Crystal  Symmetry  System  Theory  Remark  Bulk modulus B_0 [GPa]  measured
Cs2CdF4 (cesium cadmium fluoride)  I4/mmm  on the lattice of Cs2MnF4  DFT (PBEsol)  -  58  -
BaMg2LaNi intermetallic  P4/mmm  -  SevenNet-l3i5 (machine-learned potential)  -  33  -
PtPdTe3Se  P3m1  -  PET-OMAD-S (machine-learned potential)  -  68  -
Ir3Pt4Cu intermetallic  P4/mmm  -  DFT (PBEsol)  -  299  -
barium digermanate (BaGe2O5)  C2/m  -  PET-OMat-S (machine-learned potential)  -  102  -
MgPtPd2 intermetallic  P4/mmm  -  DFT (r2SCAN)  -  162  -
Pd3Al intermetallic  Pm-3m  -  WC  -  191  -
strontium monoxide (SrO)  P63/mmc  -  hybrid DFT (HSE06)  doubtful  75  SrO (Fm-3m): bulk modulus = 84.4 GPa (240 K, from single-crystal elastic constants)
CuCoSnTe4 (copper cobalt tin telluride)  Imma  -  PET-OMat-S (machine-learned potential)  -  55  -
Ni2AuCuSn4 intermetallic  P-3m1  -  MACE-MPA-0 (machine-learned potential)  -  86  -
ordered Ta0.5Nb2.5W2Al  I4mm  -  PET-OMat-S (machine-learned potential)  -  192  -
UAgGa intermetallic  P63/mmc  -  SevenNet-0 (machine-learned potential)  -  67  -